First-principles data

With r2SCAN, we obtain for ScMgZn4 (P6/mmm, hexagonal) (remark: metallic, and in good metals electrons carry most of the heat) a bulk over shear modulus of 1.58, a longitudinal sound speed of 4.92 km/s, a transverse sound speed of 2.88 km/s, a mean sound speed of 3.20 km/s, a Debye temperature of 372 K and a minimum lattice thermal conductivity of 0.91 W/(m K).
With r²SCAN shifted to the HSE06 gap, we obtain for Bi2ScAlO6 (P21/c, monoclinic) a refractive index at 589 nm (along b) of 2.49, a refractive index at 589 nm (nearly perpendicular to the ab plane) of 2.53 and a refractive index at 589 nm (at 10° from a) of 2.54.
With r2SCAN, we obtain for Ta14NbRh (Cmmm, orthorhombic) a states at the Fermi level of 1.01 per eV per atom.
Calculations on Mg4ZrTa3N8 (R-3m, rhombohedral) with r2SCAN yield a states at Fermi level with spin-orbit coupling of 0.23 per eV per atom and a cohesive energy with spin-orbit coupling of 5.92 eV/atom.
Calculations on bismuth cuprate (I4/mmm, tetragonal) with r²SCAN+U yield a sizes of spin moments (with spin-orbit coupling, Cu) of 0.57 μB.
Calculations on SrFeIrAs2 (I-4m2, tetragonal) with r2SCAN yield a field gradient Vzz (Sr) of -2.32 ×10²¹ V/m², a field gradient's asymmetry (Sr) of 0.09, a quadrupole coupling size (Sr) of 17.1 MHz, a highest NQR line (Sr) of 2.85 MHz, a field gradient Vzz (Fe) of 2.05 ×10²¹ V/m² and a field gradient's asymmetry (Fe) of 0.12.
With r2SCAN, we obtain for Ba3Cu2F12 (Pnnm, orthorhombic) a field gradient Vzz (Cu) of -2.56 ×10²¹ V/m², a field gradient's asymmetry (Cu) of 0.24, a quadrupole coupling size (Cu) of 13.6 MHz and a highest NQR line (Cu) of 6.89 MHz.
With r2SCAN, we obtain for TaMnFeGa (F-43m, cubic) a volume of 14.2 Å³/atom.
With r2SCAN, we obtain for Ca2YMgSe4 (P2/m) an interband ε2 (0.5 eV) of 0.71, an interband ε2 (0.75 eV) of 0.34, an interband ε2 (1 eV) of 0.73, an interband ε2 (1.25 eV) of 2.6, an interband ε2 (1.5 eV) of 1.5 and an interband ε2 (2 eV) of 0.71.
Calculations on DyAgSe2 (P212121, orthorhombic) with r2SCAN yield a distance to the next valence band of 0.25 eV.
Calculations on Na7Al2Sb5 (P21/m) with r²SCAN with spin–orbit coupling yield a valence spin splitting of 0.00 meV, a valence spin splitting coefficient α of 0.00 eV Å, a conduction spin splitting of 0.00 meV and a conduction spin splitting coefficient α of 0.00 eV Å.
Calculations on La3PtGa10 (Pmmm, orthorhombic) with r2SCAN yield a nearest neighbours (Ga–Ga) of 2.44 Å, a nearest neighbours (Pt–Ga) of 2.56 Å and a nearest neighbours (La–Ga) of 3.24 Å.
Calculations on Ni2IrPd (P4/mmm, tetragonal) with r2SCAN yield a field gradient Vzz (Ni) of 1.76 ×10²¹ V/m², a field gradient's asymmetry (Ni) of 0.00, a quadrupole coupling size (Ni) of 6.90 MHz, a highest NQR line (Ni) of 3.45 MHz, a field gradient Vzz (Pd) of 1.46 ×10²¹ V/m² and a field gradient's asymmetry (Pd) of 0.00.
Calculations on LiPuBr6 (C2/m, monoclinic) with r²SCAN+rVV10 yield a computed band gap of 0.74 eV.
With r²SCAN+rVV10, we obtain for FrGaP (Immm, orthorhombic) a field gradient Vzz (Fr) of 20.5 ×10²¹ V/m², a field gradient's asymmetry (Fr) of 0.16, a field gradient Vzz (Ga) of 19.3 ×10²¹ V/m², a field gradient's asymmetry (Ga) of 0.03, a quadrupole coupling size (Ga) of 79.7 MHz and a highest NQR line (Ga) of 39.8 MHz.
Calculations on C15H10N2O (P-1, triclinic) with r²SCAN+rVV10 yield a hole mass (at 7° from the normal to the bc plane) of 5.8 m_e, a hole mass (at 7° from c) of 10 m_e and a hole mass (at 4° from the normal to the ac plane) of 43 m_e.